Simulation summary

crystal & symmetry & theory & computed band gap E_g [eV] \\
\hline
Ba₂YInAg₂S₂Se₄ & C2/m & HSE & 1.4 \\